Calculated properties

When the (0001) surface of Fe2Co3Ge [P-3m1] is calculated with r²SCAN, the workfunction is 4.64 eV.

When the (112) BeCo2 surface [I4/mcm, tetragonal] is calculated with PBEsol, the workfunction is 4.72 eV.

When the (110) surface of FeZn [P4/mmm] is calculated with r²SCAN, the workfunction is 4.37 eV.

When the (10-1) Fe13Si2 surface [P-1, triclinic] is calculated with r²SCAN, the workfunction is 4.14 eV.

We ran r²SCAN on the (010) V2NbC surface [Cmcm, orthorhombic] and found that its workfunction is 4.38 eV.

When the (201) CoMnB surface [Pnma, orthorhombic] is calculated with r²SCAN, the workfunction is 4.10 eV.

When the (0001) Ti5B4S3 surface [P-6m2, hexagonal] is calculated with PBEsol, the workfunction is 5.19 eV.

We ran r²SCAN on the (101) NiCoB surface [P4/mbm, tetragonal] and found that its workfunction is 4.66 eV.